Calculated properties

formula & symmetry & system & method & work function [eV] \\
\hline
Zr$_{6}$CoSb$_{2}$ & P$\bar{6}$2m & (10$\bar{1}$0) face, without spin polarization & DFT (r2SCAN) & 3.90 \\
ScMoN2 & C2/m & (101) surface & DFT (r2SCAN) & 2.71 \\